Computed values

Crystal  Space group  System  Theory  Remark  Result
amorphous SiO₂ with a methylated surface, used as a model of SiOCH, having 2.8 Si-CH₃ and 1.4 OH per square nanometer  -  reaction C2H3O2* + NH3 → AcOH + NH2* at a full inhibitor layer of acetic acid (bound by AcOH + OH* → C2H3O2* + H2O; 0.7 per nm²), 1.45 nm² surface unit cell, gas-phase pressure of 10 Pa  transition-state theory on HSE06-D3(BJ)//r2SCAN+rVV10  r2SCAN+rVV10 missed its lab check on layers' densities and losses; one patch of a glass that a learned potential made; the slab may have a lower form  log10 of the net rate per site in s⁻¹, ignoring competing reactions (150 °C) -3.7; log10 of the net rate per site in s⁻¹, ignoring competing reactions (250 °C) -2.9; log10 of the net rate per site in s⁻¹, ignoring competing reactions (350 °C) -2.4; log10 of the net rate per site in s⁻¹, ignoring competing reactions (450 °C) -2.0
N on O's site in amorphous In-Ga-Zn oxide (In:Ga:Zn = 3:1:2)  -  at an O site originally bonded to Ga at 1.80 Å, In at 2.07 Å, In at 2.24 Å  r2SCAN  a learned potential made the glass; not checked against measurements, and a related check on crystals missed; the RPA puts such levels lower in energy; one site in one model  transition level below conduction band (+1/-1) 0.14 eV
Ir(211) surface reaction cyclo[CH₂CH₂CHCHCH]* → HCp* + H* (HCp = cyclopentadiene)  -  -  RPBE//rev-vdW-DF2  -  activation barrier from the adsorbed reactant 0.26 eV
clean Mo(110) surface  -  reaction pyrrole → C4H4N* + H* (by C-H scission), in-plane cell area 1.12 nm²  r2SCAN+rVV10  -  Bader charge of the reacting Mo atom at the transition state 0.28 e; Bader charge of the reacting C atom at the transition state -0.17 e; Bader charge of the reacting H atom at the transition state -0.11 e
interface-adjacent O vacancy in the Al₂O₃/4H-SiC(0001) heterostructure  -  1.8 Å into the amorphous Al2O3 from interface 2, the C face, (000-1), of 4H-SiC against Al2O3, at a site bonded to 3 Al, Fermi level at the VBM of 4H-SiC, against O2 molecules  HSE06  one site in one model; not checked against measurements  formation energy (charge +1) 4.91 eV; formation energy (charge 0) 6.09 eV; formation energy (charge -1) 8.51 eV
gaseous Si(iPr)F2  -  name: difluoro(isopropyl)silicon  ωB97M-V//ωB97X-D3(BJ)  -  change in the cation's energy on relaxing from the neutral's geometry -1.14 eV; change in the anion's energy on relaxing from the neutral's geometry -0.63 eV
the product complex of the gas-phase ligand exchange GaF3 + AlCl3 → GaClF2 + AlCl2F  -  singlet  ωB97X-D3(BJ)  -  Ga-F distance (bond that the reaction breaks) 1.92 Å; Ga-F Mayer bond order (bond that the reaction breaks) 0.50; Al-Cl distance (bond that the reaction breaks) 4.25 Å; Al-Cl Mayer bond order (bond that the reaction breaks) 0.00; Ga-Cl distance (bond that the reaction forms) 2.09 Å; Ga-Cl Mayer bond order (bond that the reaction forms) 1.25
non-crystalline In–Ga–Zn oxide with [In]:[Ga]:[Zn] = 5:1:3  -  O atom (bonded to 2 In, 1 Ga and 1 Zn; 3.47 Å from the defect) at an O vacancy holding one H (charge -1; as H on metal; the missing O was bonded to 2 In, 1 Ga and 1 Zn; nearest metals Ga at 2.0 Å, In at 2.2 Å, In at 2.2 Å, Zn at 2.3 Å and In at 3.4 Å)  r2SCAN  not checked against measurements; a learned potential made the glass; it may ionize in a larger cell; metals trap two of the electrons, and in HSE06 such forms are almost never as stable as charge +1; without the cell's charged background, about 0.2 eV higher per unit of positive charge; with the core hole its sign may differ  initial-state O 1s binding-energy shift (relative to its element's mean in the defect-free film) 0.23 eV; initial-state O 1s binding-energy shift (relative to the same atom without the defect) -0.41 eV
the reaction CoHCl* → CoCl* + H* on Al/Co-terminated CoAl(110)  -  -  rev-vdW-DF2  the program warned about an electronic state  Co-H distance in the transition state (breaking bond) 2.19 Å; magnitude of the transition state's imaginary frequency (rigid slab) 432 cm-1; net Bader charge on the adsorbate in the transition state -0.69 e; zero-point correction to the forward barrier -0.05 eV
HfN  Fm3̄m  nickel diffusion by exchange with a vacancy, substitutional on the Hf site, paired with V_Hf  r2SCAN  not checked against measurements; activation energies built on it missed their lab check  migration barrier (in all three dimensions) 2.87 eV; top of the highest hop in which the guest moves (above the lowest guest-vacancy pair) 2.87 eV
gadolinium-doped wurtzite AlN (33.3% of cation sites)  -  biaxially strained (-2%) (0001) film, single Al₃₂Gd₁₆N₄₈ SQS, coherent polarization reversal through the layered hexagonal phase  PBEsol  the same calculation in r2SCAN+rVV10 missed its lab check; real films switch at far lower fields  intrinsic coercive field from the path's steepest slope (forward) 39.6 MV/cm; intrinsic coercive field from the path's steepest slope (backward) 38.4 MV/cm
the first transition state in the aqueous cleavage of the In-N bond of In(OH)F(H2O)-NHIn(OH)2(H2O) (a cluster model of InN) by HF with H3O⁺  -  3 further explicit waters, etchant at 1 mol/L, its parts already together, a path on which the metal first binds the new group; at this point: In-F forms  ωB97M-V/SMD//B3LYP-D4  -  In-N Wiberg bond order (bond to the leaving group) 0.51; intrinsic atomic orbital charge on the central In 1.65 e; intrinsic atomic orbital charge on the leaving N -1.00 e; In-F Wiberg bond order (forming bond) 0.08
gadolinium-doped wurtzite Ga₀.₇₅Sc₀.₂₅N (8.33% of cation sites)  -  stress-free, Ga₃₂Sc₁₂Gd₄N₄₈ SQS supercell, one configuration  r2SCAN  not checked against measurements  longitudinal sound speed along c at open circuit 6.73 km/s
zinc and tantalum co-doped GaN, hexagonal BN-like polymorph with planarity enforced, 8.33% and 4.17% of cation sites respectively  -  stress-free, Ga₄₂Zn₄Ta₂N₄₈ SQS supercell, one configuration  LDA  not checked against measurements  lattice constant a 3.292 Å; lattice constant c 4.694 Å
I loss from SiBrI₃* to give SiBrI₂* and I* on the Si-terminated (210) facet of TiSi (axis convention b < c < a)  -  -  harmonic transition-state theory on RPBE//rev-vdW-DF2  an adsorbate has partly split; it probably has a faster way to split; further bonds break past the saddle  log10 of the forward rate constant in s⁻¹ (200 °C) 10.3; log10 of the forward rate constant in s⁻¹ (300 °C) 10.7; log10 of the forward rate constant in s⁻¹ (400 °C) 10.9
NbAs  I4₁md  -  r2SCAN  not checked against measurements  bulk ballistic conductance per area at 300 K (along [110]) 0.0562 ×10¹⁵ S/m²